| compound | system | functional | remark | 298 K enthalpy referenced to the isolated reactants [kJ/mol] |
|---|---|---|---|---|
| reactant complex of the gas-phase oxidative addition Rh(EtCp) + CH3OH → RhH(CH3O)(EtCp) | triplet multiplicity | PBE0-D3(BJ)//ωB97X-D3(BJ) | not checked against measurements | -64.4 |